Computed values

Compound; System; Theory; Remark; Result
amorphous InGaZnO4 with 6.9 OH per nm²; "In atom (in C10H14InO4; bonded to 4 O, and to 2 O of the surface) of the adsorbed product of the step O-H* + In(acac)3 → O-In(acac)2* + Hacac, coverage 0.86 per nm²"; r2SCAN+rVV10; "one small patch, and a learned potential made the glass; the surface is metastable, as it has a lower form; the product may have lower forms"; "shortest bond length In-O 2.11 Å; longest bond length In-O 2.19 Å; shortest bond length In-O (to the surface) 2.09 Å; longest bond length In-O (to the surface) 2.21 Å; height above the adsorbate-free surface's top heavy atom 0.9 Å"
am-SiO2 with a surface OH concentration of 4.1 per nm²; In atom (bonded to 3 O of the surface) of the adsorbed product of the step O-H* + (O)2InMe* → (O)3In* + CH4 (earlier: InMe3 binds at O-H and loses Me as CH4, then the grafted group loses Me as CH4 to another O-H), coverage 0.69 per nm²; r2SCAN+rVV10; "one small patch, and a learned potential made the glass; the surface is metastable, as it has a lower form; the product may have lower forms"; "shortest bond length In-O (to the surface) 1.99 Å; longest bond length In-O (to the surface) 2.01 Å; height above the adsorbate-free surface's top heavy atom -0.8 Å"